LuYLa₂O₆ in Pm, under biaxial strain of +1.6% in the (100) plane, other dimensions fixed by PBE -> energy relative to the unstrained cell 6.969 meV/atom, mean in-plane stress, positive in tension 4.417 GPa
Co₃IrSi₄ in R3, uniaxially strained by +2% along [0001], zero transverse strain by rVV10 -> energy relative to the unstrained cell 5.244 meV/atom, uniaxial stress, positive in tension 6.937 GPa
Pt₂Sn₂S₇Se in Cm, +3% uniaxial strain parallel to [100] by SevenNet-l3i5+D3(BJ) (machine-learned potential) -> energy relative to the unstrained cell 1.510 meV/atom, uniaxial stress, positive in tension 0.740 GPa
HgZnSe2 in P3m1, +1.6% biaxial strain in the (10-10) plane by TPSS -> energy relative to the unstrained cell 1.954 meV/atom, mean in-plane stress, positive in tension 1.227 GPa
In2PAs in Pmn21, +0.5% uniaxial strain along [100] by SevenNet-0+D3(BJ) (machine-learned potential) -> energy relative to the unstrained cell 0.126 meV/atom, uniaxial stress, positive in tension 0.308 GPa
ZnMg₂O₃ in P3̄m1, -2.4% (0001) biaxial strain by rigid-ion Morse (force field) -> energy relative to the unstrained cell 12.94 meV/atom, mean in-plane stress, positive in tension -9.610 GPa
NiCo₃Fe₂ in P3m1, +3% (112̄0) biaxial strain by MACE-MPA-0 (machine-learned potential) -> energy relative to the unstrained cell 19.62 meV/atom, mean in-plane stress, positive in tension 9.024 GPa
Cd₂SSe in P3m1, +1% uniaxial strain parallel to [0001] by Stillinger-Weber (force field) -> energy relative to the unstrained cell 0.799 meV/atom, uniaxial stress, positive in tension 0.979 GPa